compound & case & method & remark & solute segregation energy from its most stable site in bulk W to the most favourable segregation site (negative for exothermic segregation) [eV] \\
\hline
C at the Σ3 (111)[1-10] symmetric tilt grain boundary in bcc W & 1.44 solute atoms per nm² & r2SCAN & this method missed its lab check & -3.19 \\